{"compound": "near-interface H interstitial in the o-HfO2(100)/a-Al2O3 stack", "system": "on the a-Al2O3 side, 0.2 Å from interface 1, bonds: 1 O at charge +1, 2 Al at charge -1", "method": "TASK", "remark": "one site in one model; a metastable level in HSE06; the H stays a proton, with its electrons on the stack's own atoms; the same calculation in HSE06 missed its lab check", "transition level above valence band of orthorhombic HfO2 (+1/0) [eV]": 5.11}
{"compound": "O vacancy plus N close to the interface between orthorhombic-phase HfO2(100) and amorphous SiO2", "system": "at a depth of 0.7 Å in orthorhombic HfO2, measured from interface 1", "method": "TASK", "remark": "one site in one model; the defect moves or rebonds away from this site; includes a wider rearrangement of the stack; its depth differs with its charge; the same calculation in HSE06 missed its lab check", "transition level above valence band of orthorhombic HfO2 (+5/+3) [eV]": 1.51}